crystal, functional, enthalpy of formation [eV per atom], lab value
wurtzite MgSe, DFT-PBEsol, -1.2, MgSe (phase not stated): formation enthalpy -272.9 kJ/mol